Simulation summary

Q: What does r²SCAN give for an iridium interstitial in β-silicon nitride (charge state -1) (remark: such values missed their lab check; the frozen core may make Si's shifts 10 to 20% too large)?
A: The initial-state Si 2p core-level shift ΔE<sub>B</sub> with respect to the perfect crystal for the atom at 2.3 Å from the defect centre is -0.59 eV, the Si 2p binding-energy shift from the defect-free crystal in the initial-state approximation (average of 2 atoms 2.5 Å from the defect center) is -0.51 eV, the initial-state Si 2p core-level shift ΔE<sub>B</sub> with respect to the perfect crystal for the atom at 2.7 Å from the defect centre is -0.47 eV, the Si 2p binding-energy shift from the defect-free crystal in the initial-state approximation (average of 2 atoms 3.2 Å from the defect center) is -0.23 eV, the initial-state Si 2p core-level shift ΔE<sub>B</sub> with respect to the perfect crystal for the atom at 3.3 Å from the defect centre is -0.20 eV and the Si 2p binding-energy shift from the defect-free crystal in the initial-state approximation (average of 2 atoms 3.8 Å from the defect center) is -0.70 eV.

Q: What does r²SCAN give for an aluminum–tellurium defect pair (Al<sub>Si</sub>–Te<sub>Si</sub>) in silicon (charge state +1) (remark: such values missed their lab check; one k-point can split like atoms by about 0.3 eV; the frozen core may make Si's shifts 10 to 20% too large)?
A: The Si 2p binding-energy shift from the defect-free crystal in the initial-state approximation (average of 3 atoms 3.0 Å from the defect center) is -0.24 eV, the Si 2p binding-energy shift from the defect-free crystal in the initial-state approximation (average of 3 atoms 3.3 Å from the defect center) is 1.03 eV, the Si 2p binding-energy shift from the defect-free crystal in the initial-state approximation (average of 2 atoms 4.0 Å from the defect center) is 0.21 eV, the Si 2p binding-energy shift from the defect-free crystal in the initial-state approximation (average of 2 atoms 4.1 Å from the defect center) is 0.39 eV, the Si 2p binding-energy shift from the defect-free crystal in the initial-state approximation (average of 3 atoms 4.8 Å from the defect center) is 0.13 eV and the Si 2p binding-energy shift from the defect-free crystal in the initial-state approximation (average of 3 atoms 5.0 Å from the defect center) is 0.40 eV.

Q: What does r²SCAN give for an arsenic–germanium defect pair (As<sub>Si</sub>–Ge<sub>Si</sub>) in alpha-quartz silica (charge state -1) (remark: such values missed their lab check)?
A: The initial-state Si 2p core-level binding energy shift relative to the pristine crystal for an atom 4.3 Å from the defect center (higher value of 2 inequivalent site types at that distance) is -0.61 eV, the initial-state O 1s ΔBE referenced to the defect-free host (1 atom, distance to defect center 4.5 Å, algebraic minimum over 2 nonequivalent sites at that distance) is -0.99 eV, the initial-state O 1s core-level binding energy shift relative to the pristine crystal for an atom 4.5 Å from the defect center (higher value of 2 inequivalent site types at that distance) is -0.79 eV and the initial-state O 1s core-level shift ΔE<sub>B</sub> with respect to the perfect crystal for the atom at 4.6 Å from the defect centre is -1.00 eV.

Q: What does r²SCAN give for an arsenic–carbon defect pair (As<sub>Si</sub>–C<sub>i</sub>) in 4H-silicon carbide (space group P6<sub>3</sub>mc) (4H polytype, -1 charge state, Si site with 4 C neighbors at 1.89–1.90 Å) (remark: such values missed their lab check; the frozen core may make Si's shifts 10 to 20% too large)?
A: The Si 2p binding-energy shift from the defect-free crystal in the initial-state approximation (average of 2 atoms 3.6 Å from the defect center) is -0.29 eV.